Task: estimate the r2SCAN on HSE06 geometries result for Ca on Hf's site next to Si on Hf's site in monoclinic HfO2 (P21/c) (charge -1, spin 1/2, about C1 symmetry, nucleus: O with 1 Si at 1.73 Å, 1 Hf at 2.24 Å and 1 Ca at 2.78 Å, with the most spin) (remark: this charge is never the stable one).
Answer: quadrupole coupling eQVzz/h of ¹⁷O 7.76 MHz and net spin on the atom (in its Voronoi cell) 0.477 electrons

Task: estimate the r2SCAN+rVV10 result for the band of the O-H stretch of hydrogen-bonded OH bonded to Si (the higher in wavenumber of 2 such; one mode per cell) at the reacting site before the step O-Ru(C5H5)(CO)2* + H2O → O-Ru(OH)(CO)2* + CpH (earlier: RuCpEt(CO)2 binds at O-H and loses Et as C2H6) on α-cristobalite SiO2(101) surface with 4.9 single silanol groups per nm² (1.6 nm² cell) (remark: such values missed their lab check in r2SCAN+rVV10; rough for a hydrogen-bonded group).
Answer: anharmonic wavenumber (Morse estimate) 3418 cm-1